Simulation summary

HSE06 predicts that Pt9Zn2Sn in P4/mmm has a DOS within ~0.4 eV of E_F of 0.539 states/eV per atom.